First-principles data

With HSE06, we obtain for the (1 1 0) surface of In3Te (space group #123) (8.3 Å thick film) (remark: doubtful: it includes the strain energy of another functional's geometry) a surface energy per unit area of 0.3 J/m^2.
With HSE06, we obtain for the (110) surface of Ag8Zn2Ga (space group C2/m) (7.8 Å film) (remark: doubtful: it includes the strain energy of another functional's geometry) a surface energy per unit area of 1.0 J/m^2.
With rigid-ion Morse (force field), we obtain for the (010) surface of Al2Si2O7 (space group P21/c) (14.0 Å film) a surface energy per unit area of 1.7 J/m^2.
With TM, we obtain for the (100) surface of ScHf2Si2 (space group P4/mbm) (10.5 Å film) (remark: doubtful: it includes the strain energy of another functional's geometry) a surface energy per unit area of 2.4 J/m^2.
With PBEsol, we obtain for the (1 0 0) surface of AuPt2 (space group #139) (7.0 Å thick film) a surface energy per unit area of 1.9 J/m^2.
With HSE06, we obtain for the (1 0 0) surface of B19 MoRh (space group #51) (13.1 Å thick film) (remark: doubtful: it includes the strain energy of another functional's geometry) a surface energy per unit area of 2.5 J/m^2.
Calculations on the (0 1 0) surface of CoFe3Mn (space group #44) (3.5 Å thick film) with HSEsol (remark: doubtful: it includes the strain energy of another functional's geometry) yield a surface energy per unit area of 1.4 J/m^2.
With MACE-MPA-0 (machine-learned potential), we obtain for the (10-10) surface of Hf6GaSb2 (space group P-62m) (19.4 Å film) a surface energy per unit area of 1.4 J/m^2.
Calculations on the (3 1 1) surface of damiaoite (In2Pt) (5.8 Å thick film) with N12 (remark: doubtful: it includes the strain energy of another functional's geometry) yield a surface energy per unit area of 1.0 J/m^2.
With r2SCAN, we obtain for the (1 0 1) surface of AuCuPt4 (space group #123) (10.7 Å thick film) a surface energy per unit area of 1.6 J/m^2.
Calculations on the (1 0 0) surface of Al3Ca2 (space group #43) (7.6 Å thick film) with PBEsol yield a surface energy per unit area of 0.9 J/m^2.
With HISS, we obtain for the (1 1 0) surface of Ga2SSi (space group #122) (11.7 Å thick film) (remark: doubtful: it includes the strain energy of another functional's geometry) a surface energy per unit area of 0.8 J/m^2.
Calculations on the (100) surface of AgNiO2 (space group C2/m) (10.4 Å film) with PBEsol (remark: doubtful) yield a surface energy per unit area of 0.3 J/m^2.
Calculations on the (1 1 0) surface of MoRh4 (space group #87) (12.8 Å thick film) with WC (remark: doubtful: it includes the strain energy of another functional's geometry) yield a surface energy per unit area of 2.9 J/m^2.
With r2SCAN, we obtain for the (0 1 0) surface of AuBi4Pd (space group #14) (10.2 Å thick film) a surface energy per unit area of 0.4 J/m^2.
Calculations on the (101) surface of Hf5Fe4Cu (space group P4/mmm) (12.1 Å film) with MACE-MPA-0 (machine-learned potential) yield a surface energy per unit area of 2.3 J/m^2.
With r2SCAN-L, we obtain for the (1 0 1) surface of Ga4ScTa2 (space group #139) (4.2 Å thick film) (remark: doubtful: it includes the strain energy of another functional's geometry) a surface energy per unit area of 1.5 J/m^2.
Calculations on the (100) surface of Zr4IrGa (space group I422) (13.2 Å film) with PET-OMAD-S (machine-learned potential) yield a surface energy per unit area of 1.9 J/m^2.
With PET-MAD-S 1.6 (machine-learned potential), we obtain for the (1 0 0) surface of CuF3Fr (space group #140) (13.3 Å thick film) a surface energy per unit area of 0.4 J/m^2.
With vdW-DF, we obtain for the (100) surface of SrScPd2Al (space group I-4m2) (6.4 Å film) (remark: doubtful: it includes the strain energy of another functional's geometry) a surface energy per unit area of 1.1 J/m^2.
With PBEsol, we obtain for the (010) surface of In2S3 (space group P21/m) (13.6 Å film) (remark: doubtful: the cells may differ in a second way, such as a distortion that only some of them made, so their differences needn't come from the stated change) a surface energy per unit area of 0.4 J/m^2.
With PBEsol, we obtain for the (311) surface of L12 Ni3Fe (space group Pm-3m) (5.3 Å film) a surface energy per unit area of 2.9 J/m^2.
With r2SCAN, we obtain for the (0 0 1) surface of Au3CuGa2 (space group #59) (10.8 Å thick film) a surface energy per unit area of 0.8 J/m^2.
Calculations on the (0 1 0) surface of Ag3F8Zn2 (space group #12) (9.6 Å thick film) with PBEsol yield a surface energy per unit area of 0.3 J/m^2.
Calculations on the (1 0 0) surface of AgMgSr (space group #129) (4.5 Å thick film) with PBEsol yield a surface energy per unit area of 0.6 J/m^2.
Calculations on the (11-20) surface of B3InN4 (space group #156) (5.5 Å thick film) with r2SCAN+SOC (remark: doubtful: it includes the strain energy of another functional's geometry) yield a surface energy per unit area of -2.0 J/m^2.
With PBEsol, we obtain for the (100) surface of In2PAs (space group Pca21) (10.9 Å film) a surface energy per unit area of 0.5 J/m^2.
Calculations on the (1 1 1) surface of Se (space group #221) (6.4 Å thick film) with PET-OMat-S (machine-learned potential) yield a surface energy per unit area of 0.6 J/m^2. In experiments on Se (P3121), the mean surface energy is 0.291 J/m² (sessile drop).
With r2SCAN, we obtain for the (1 0 0) surface of Br5InNa4 (space group #87) (9.6 Å thick film) a surface energy per unit area of 0.2 J/m^2.
Calculations on the (11-20) surface of Al2GaN2P (space group #156) (8.3 Å thick film) with r2SCAN+D3(BJ) yield a surface energy per unit area of 1.0 J/m^2.
Calculations on the (1 0 0) surface of AsHgSbSr2 (space group #36) (9.2 Å thick film) with PBEsol yield a surface energy per unit area of 0.7 J/m^2.
With rVV10, we obtain for the (0 0 1) surface of Se8SiTa4 (space group #216) (15.5 Å thick film) (remark: doubtful: it includes the strain energy of another functional's geometry) a surface energy per unit area of 0.5 J/m^2.